First-principles data

When wurtzite aluminum antimonide in P63mc is calculated with HSE06, the computed band gap is 1.63 eV. Experimentally, AlSb (sphalerite, F-43m) has a band gap of 1.58 eV (300 K, indirect).

We ran HSE06 on Ba2LaTaO6 in P21/c and found that its computed band gap is 5.12 eV.

We ran DD-r²SCANH with spin-orbit coupling on AcWO4Cl in P21/c and found that its computed band gap is 6.24 eV.

We ran HSE06 on Dy1 Pd1 Sb1 in P63mc (remark: 4f levels left out) and found that its computed band gap is 0.00 eV.

We ran HSE06 on HgTiO3 in P21/c and found that its computed band gap is 3.98 eV.

When PbGaF7 in Imma is calculated with HSE06, the computed band gap is 5.21 eV.

When H6 Ir1 Na2 O6 in P-1 is calculated with r²SCAN+rVV10, the computed band gap is 0.79 eV.

We ran r²SCAN+rVV10 on Ca2 Cu4 K2 Sn4 Y1 in R-3m and found that its computed band gap is 0.00 eV.